{"formula": "hydroxylated α-cristobalite SiO2(101) with 4.9 single silanols per nm²", "case": "etch step (*CH2)(*O)2SiF + HCl(g) → (*O)2SiClF + *CH3 (HCl breaking the Si-C back bond; CH2 in place of one of the site's O neighbours), surface area of 1.63 nm² per cell", "xc": "RPBE//r2SCAN+rVV10", "remark": "r2SCAN+rVV10 missed its lab check on barriers", "activation barrier relative to the adsorbed state [eV]": 2.40, "ΔE_TS (relative to the separated reactants) [eV]": 2.24, "reverse reaction barrier [eV]": 1.18}
{"formula": "amorphous HfO2 with 6.7×10¹⁴ OH/cm²", "case": "reaction OH* + BuPO3H2 → O2P(OH)Bu* + H2O (BuPO3H2 = butylphosphonic acid), A = 1.19 nm² per cell", "xc": "rev-vdW-DF2//r2SCAN+rVV10", "remark": "r2SCAN+rVV10 missed its lab check on barriers; a higher saddle may lie on the way; a lower path may exist; one patch of a glass that a learned potential made", "activation energy from the adsorbed state [eV]": 0.13, "saddle-point energy relative to the isolated reactants [eV]": -1.78, "maximum activation energy from any minimum along the reaction path [eV]": 0.24}
{"formula": "hydroxylated alpha-Al2O3 (0001) surface with 15.3 bridging OH groups per square nanometre", "case": "reaction O-H* + Ta(NMe2)5 → O-Ta(NMe2)4* + HNMe2 (first ligand exchange), A = 1.37 nm² per surface cell", "xc": "RPBE//r2SCAN+rVV10", "remark": "r2SCAN+rVV10 missed its lab check on barriers", "activation barrier relative to the adsorbed state [eV]": 2.57, "energy of the transition state above the separated reactants [eV]": 3.13, "reverse barrier height with respect to the products in their adsorbed state [eV]": 0.27}
{"formula": "otherwise clean Ge(001)-(2×1) surface", "case": "reaction Cl* + H* → HCl(g) (recombinative desorption) at the two atoms of one dimer (Ge-Cl and Si-H), A = 2.56 nm² per surface cell", "xc": "RPBE//r2SCAN+rVV10", "remark": "r2SCAN+rVV10 missed its lab check on barriers; the saddle may be that of another motion", "forward activation energy [eV]": 1.83, "reverse activation energy from an intermediate [eV]": 1.13, "E_a,overall incl. desorption (largest energy increase from any state to a later one) [eV]": 1.83}